Formula	Symmetry	Case	lab value	Functional	Result
Zr-Nb compound ZrNb	Pmm2	at the lattice parameters of TaNb	unstrained Nb0.5Zr0.5 (alloy, bcc, Im-3m): Debye temperature 238 K (calorimetric)	PET-OMat-S (machine-learned potential)	Hill-averaged shear modulus GH 18.95 GPa; Hill-averaged Young's modulus 54.80 GPa; νH 0.446; polycrystalline P-wave velocity 4.812 km s⁻¹; transverse wave speed cT in a polycrystalline solid 1.506 km s⁻¹; Debye temperature derived from elastic moduli 193.8 K
Cu2CdSnSeTe3	Cm	uniaxial [100] strain of -3%	-	DFT-PBEsol	near-Fermi-level density of states (DOS, window half-width ≈ 0.2 eV) 0.060 states/eV per atom; E_strain 4.472 meV/atom; uniaxial stress (+ tensile, − compressive) -1.678 GPa
Ag2SrCaMg2Si2N6	C2	-	-	DFT-PBEsol	directionally averaged hole effective mass (harmonic mean) 1.340 m0
CoTiCl6	R-3	-	-	DFT-PBEsol	calculated band-gap energy 0.00 eV
LuAsO4	P21/c	-	-	r2SCAN+D3(BJ)	formation enthalpy -2.46 eV atom⁻¹
SbAs3Se6	P21/m	uniaxial [100] strain of -0.8%	-	HSE06+D3	calculated band-gap energy 0.90 eV
V2O5	Pbam	+4.5% shear strain between [010] and [001]	-	PET-OMAD-S (machine-learned potential)	E_strain 2.898 meV/atom; σ_shear 1.459 GPa
Ti-Ni-Zn-Al compound Ti2Ni4ZnAl	P-3m1	at the lattice parameters of Hf2Ni4ZnAl	-	SevenNet-0 (machine-learned potential)	bulk modulus B0 109 GPa